Calculated properties

Task: estimate the SG4 result for AlAu2Ag4Cu2 in #8 (remark: doubtful: it includes the strain energy of another functional's geometry).
Answer: formation energy referenced to the Cm phases of Ag4Au4Al and Cu4Ag4Al -11.36 meV atom⁻¹